DFT results

shorted thin-film capacitor of wurtzite-structured Al<sub>0.67</sub>Sc<sub>0.33</sub>N(0001) with Ti-terminated TiN(111) as top and bottom electrodes, 8 cation planes thick, ordered alloy with zigzag chains of the rarer cation, rock-salt TiN strained to fit the film, abrupt single-domain model, with Al in place of all the outermost cations at its top interface, polarized toward the top interface, planes counted from the interface that the polarization points away from | r2SCAN+rVV10 (remark: not checked against measurements; the electrode is strained by up to 5.6%) | out-of-plane polar cation–anion displacement in cation layer 1: 0.63 Å | out-of-plane polar cation–anion displacement in cation layer 2: 0.52 Å | out-of-plane polar cation–anion displacement in cation layer 3: 0.53 Å | out-of-plane polar cation–anion displacement in cation layer 4: 0.54 Å | out-of-plane polar cation–anion displacement in cation layer 5: 0.54 Å | out-of-plane polar cation–anion displacement in cation layer 6: 0.52 Å